{"formula": "GeSi₁₁", "sg": "P-4m2, No. 115", "xc": "DFT (LDA)", "harmonic mean of the directional hole effective masses [m_e]": 0.216}
{"formula": "indium gallium phosphide (In₂GaP₃)", "sg": "Imm2, No. 44", "case": "-0.8% axial strain in the [010] direction", "xc": "PBEsol+D3", "harmonic mean of the directional hole effective masses [m_e]": 0.158, "strain energy [meV atom⁻¹]": 0.495, "σ_uniaxial (tensile > 0) [GPa]": -0.820}
{"formula": "lanthanum yttrium lutetium oxide (La₂YLuO₆)", "sg": "Pm, No. 6", "xc": "DFT-PBE", "remark": "doubtful", "harmonic mean of the directional hole effective masses [m_e]": 2.422}
{"formula": "indium gallium scandium nitride (InGaSc₂N₄)", "sg": "R3m, No. 160", "case": "under biaxial strain of -1.5% in the (0001) plane", "xc": "DFT-PBE", "harmonic mean of the directional hole effective masses [m_e]": 0.551, "strain energy [meV atom⁻¹]": 5.854, "mean biaxial stress (tension positive) [GPa]": -4.318}